Calculated properties

* Sr3As2 (space group P-3m1): PBEsol (remark: doubtful) average electronic part of the relative permittivity 8.897, static refractive index n(0) averaged over directions 2.983
* RbMgBi (space group P4/nmm, No. 129): HSE06 lowest optical-branch frequency at the BZ center (negative for an imaginary mode) 51.93 1/cm
* NbZnIn₂ (space group P4/mmm, No. 123): HSE06 θ_D^el 302.7 K
* ordered YSBr₀.₅I₀.₅ (space group Pmm2, No. 25): PET-OMat-S+D3(BJ) (machine-learned potential) (remark: without LO-TO splitting) top zone-centre optical mode 310 1/cm
* TiZr₂S₂Se₄ (space group C2/m, No. 12), +1.5% biaxial strain in the (010) plane: HSE06+D3(BJ) calculated bandgap energy 0.84 eV
* ordered LiSn₀.₅Ge₀.₅Br₃ (space group R3, No. 146): r2SCAN (remark: doubtful: this method may have relaxed the cell to another structure than the given one) atomic volume 30.0 Å³/atom
* Al3NO3 (space group R-3m): r2SCAN+rVV10 atomic volume 9.0 Å³/atom
* AgNiGaAl (space group P4mm, No. 99): PBEsol C13 116.5 GPa, C33 127.2 GPa, C44 39.65 GPa, unscreened plasma energy averaged over polarisation directions 6.903 eV, basal-plane Drude plasma energy ħω_p 6.834 eV, c-axis unscreened plasma energy 7.039 eV